Simulation summary

* O vacancy near the interface of monoclinic HfO2(001) on amorphous SiO2, distance to interface 2 = 0.6 Å, in a-SiO2, nearest neighbors 1 × Hf, 1 × Si: r2SCAN (remark: one site in one model; not converged with the cell's size; the same calculation in HSE06 missed its lab check) transition level above valence band of monoclinic HfO2 (+2/0) 2.81 eV